First-principles data

Crystal, Space group, Case, Theory, Remark, Result
extra Li atom in phosphosilicate glass with one P to eight Si, -, "+1 charge state, average over supercells", r²SCAN, the glass is a bond-switching model, Bader charge of Li (at the transition state of migration) 0.92 e; net spin moment (at the transition state of migration) 0 μB; distance from Li to its nearest atom (at the transition state of migration) 1.90 Å; strain energy of the glass (at the transition state of migration) 0.63 eV
Ir(EtCp)(cod) adsorbed on Ir(111), -, "cod: 1,5-cyclooctadiene", detailed balance with unit sticking on rev-vdW-DF2, this method missed its lab check on binding energies, log10 of the desorption rate constant in s⁻¹ (200 °C) 4.5; log10 of the desorption rate constant in s⁻¹ (300 °C) 6.8; log10 of the desorption rate constant in s⁻¹ (400 °C) 8.4
amorphous Ga-Zn oxide (Ga:Zn = 1:1), -, "Zn atom (neighbours O at 1.98, 2.04 and 2.09 Å; H at 1.68 Å; nearest metal Zn at 2.98 Å; 1.6 Å from the defect) at an O vacancy holding one H (charge +1; as H on metal; the missing O was bonded to 2 Ga and 2 Zn; nearest metals Zn at 1.6 Å, Zn at 1.9 Å, Ga at 3.1 Å, Zn at 3.1 Å and Ga at 3.2 Å)", r²SCAN ΔSCF, "not checked against measurements; a learned potential made the glass; includes a lasting rearrangement of the glass; without the cell's charged background, about 0.2 eV higher per unit of positive charge", core-level Zn 2p binding-energy shift (relative to its element's mean in the defect-free film) 0.29 eV
Heusler Ni2TaAl, -, geometry optimized at the r²SCAN level, r²SCAN with spin–orbit coupling, the lattice has imaginary phonons at 295 K in one or more functionals, mean Fermi velocity 4.27 ×10⁵ m/s
"bare, unpassivated NiSi(010) (space group No. 62, Pnma setting, b shortest)", -, "surface Ni atom (bonded to 4 Si, and to C and In of the adsorbate; 0.4 Å above the adsorbate-free surface's top heavy atom) beside intact adsorbed InMe3, at a coverage of 0.89/nm²", r²SCAN ΔSCF on r²SCAN+rVV10 geometries, "its lab check passed, but had no case like this; the thin slab distorts; the surface is metastable, as it has a lower form; partly dissociated, with a bond stretched by over 18%; its calibration, in a metal, may not carry over; at best metastable, as a reacted form is lower", "core-level Ni 2p3/2 binding energy (from the Fermi level, calibrated to one measured line) 853.19 eV"
reaction Ru(cymene)(tmm)(g) + 4 CH3CH2OH(g) → Ru(s) + 4 CH3CHO(g) + 7 C2H4(g), -, "cymene: p-cymene, tmm: trimethylenemethane", optB88-vdW//rev-vdW-DF2, "this method missed its lab check, putting depositions too far uphill", electronic reaction energy 5.25 eV; reaction free energy with each gas at 1 bar (200 °C) -0.43 eV; reaction free energy with each gas at 1 bar (300 °C) -1.45 eV; reaction free energy with each gas at 1 bar (400 °C) -2.46 eV
alpha-quartz silica, "P3221, No. 154", "substitutional C on the O site next to a H interstitial defect, lowest formation energy configuration for each q", HSE, the supercell may bias an open shell's anisotropy; not checked against measurements, "slope of the formation energy with tensile biaxial strain in the (001) plane (charge 0) -41 meV/%; slope of the formation energy with tensile strain under uniaxial stress along [100] (charge 0, minimum over orientations) -40 meV/%; slope of the formation energy with tensile strain under uniaxial stress along [100] (charge 0, maximum over orientations) -6 meV/%"
"layered hexagonal Al0.67Sc0.33N alloyed with Ga (8.33% of the cation sublattice), flat layers imposed", -, "-3% biaxial strain relative to the wurtzite phase's (0001) plane, one Al28Sc16Ga4N48 SQS cell", r²SCAN+rVV10, not checked against measurements, energy relative to the wurtzite film 479.4 meV per formula unit
Nb (niobium), "Im-3m, No. 229", "isolated [110] wire in vacuum, 0.83 nm in diameter,, 14 atoms/cell, 300 K, I ∥ wire axis", r²SCAN, "not checked against measurements; magnetic here, unlike the bulk, perhaps spuriously; functionals differ widely on its moments", ballistic conductance 5.30 G₀; ballistic conductance per cross-sectional area 0.752 ×10¹⁵ S/m²; ratio to the bulk's ballistic conductance per area 0.407; ratio to the bulk's conductivity (at the same constant relaxation time) 0.290; share of the ballistic conductance in the majority spin channel 46 %
gaseous Ti(C5Me5), -, name: (pentamethylcyclopentadienyl)titanium, B2GP-PLYP-D3(BJ)//ωB97X-D3(BJ), "the doublet is spin-contaminated, so the true gap may differ much; a ground state's spin is unsure", electronic energy of the doublet relative to the quartet 0.16 eV
"Mg and Ta co-doped wurtzite AlN (8.33% and 4.17% of cation sites, respectively)", -, "cell and ions relaxed to zero stress, one Al42Mg4Ta2N48 SQS cell, single ferroelectric domain", r²SCAN+rVV10, not checked against measurements, "piezoelectric constant e33 1.71 C/m²; piezoelectric constant e31 -0.60 C/m²; piezoelectric constant e15 -0.30 C/m²; piezoelectric constant e31,f of a clamped film -1.19 C/m²"
zincblende indium phosphide, -, "P vacancy defect, spin state with total moment 0 μB for defect charge +3 and 1 μB for defect charge +2", DD-r²SCAN, one charge is never the lowest (negative U), transition level above valence band (+3/+2) 0.42 eV; transition level below conduction band (+3/+2) 1.06 eV
"monoclinic (P21/c) phase of ZrO2 doped with Ce at 12.5% of cation sites in a planar arrangement filling adjacent cation layers in sequence, perpendicular to the polar phase's c axis", -, Zr28Ce4O64 cell at its equilibrium lattice parameters, r²SCAN+rVV10, not checked against measurements, Hill bulk modulus 144 GPa; Hill shear modulus 83 GPa
vapor-phase conversion of SiBr4 and Al(CH3)3 into SiBr3CH3 and Al(CH3)2Br by exchange of ligands, -, -, transition-state theory with Eckart tunneling on ωB97M-V//ωB97X-D3(BJ), not checked against measurements, "log10 of the reaction probability per collision (100 °C, high-pressure limit) -16.9; log10 of the reaction probability per collision (200 °C, high-pressure limit) -14.5; log10 of the reaction probability per collision (300 °C, high-pressure limit) -12.9; log10 of the reaction probability per collision (400 °C, high-pressure limit) -11.7"
decomposition of adsorbed CH3N(C)CH to adsorbed CH3NC and adsorbed CH on the Co(0001) surface, -, -, optB88-vdW//rev-vdW-DF2, the same calculation in rev-vdW-DF2 missed its lab check, activation barrier from the adsorbed reactant 0.41 eV
Si dangling bond bonded to two O atoms and one Si atom near the interface between SiO2 and Si(001) in model 2, -, "0.9 Å into the amorphous SiO2 from interface 1, total charge +1, reaction: Si-H → bare Si + H in a nearby bond", HISS, one path at one site in one model; the same calculation in HSE06 missed its lab check, energy of the transition state relative to the neutral passivated site alone and a hole at the valence edge of Si 2.78 eV; energy of the final state relative to the neutral passivated site alone and a hole at the valence edge of Si 2.08 eV